Simulation summary

[r2SCAN] hexagonal Al5Ba5Sn [P-6m2]: lightness in the CIE L*a*b* color space = 75, a* value = 3, yellowness (b*) = 1, chroma in the CIE L*a*b* colour space = 4
[r2SCAN] ThB12 [Fm-3m]: lightness in the CIE L*a*b* color space = 72, a* value = -18, yellowness (b*) = 3, chroma in the CIE L*a*b* colour space = 18
[r2SCAN] orthorhombic Al3Nb12Sn [Pmmm]: lightness in the CIE L*a*b* color space = 81, a* value = 1, yellowness (b*) = 3, chroma in the CIE L*a*b* colour space = 3
[r2SCAN] hexagonal Mg4Sc5 [P63/mcm]: lightness in the CIE L*a*b* color space = 78, a* value = -2, yellowness (b*) = 6, chroma in the CIE L*a*b* colour space = 6
[r2SCAN] orthorhombic CaInIr [Pnma]: lightness in the CIE L*a*b* color space = 81, a* value = -2, yellowness (b*) = 0.00, chroma in the CIE L*a*b* colour space = 2
[r2SCAN] Ta2V3Sn [P63/mmc]: lightness in the CIE L*a*b* color space = 79, a* value = 2, yellowness (b*) = 3, chroma in the CIE L*a*b* colour space = 3
[r2SCAN] orthorhombic Ru3Sc2Sn [Cmmm]: lightness in the CIE L*a*b* color space = 72, a* value = -1, yellowness (b*) = 0.00, chroma in the CIE L*a*b* colour space = 1
[r2SCAN] orthorhombic Au4Ge4Sr3 [Immm]: lightness in the CIE L*a*b* color space = 78, a* value = 4, yellowness (b*) = 8, chroma in the CIE L*a*b* colour space = 9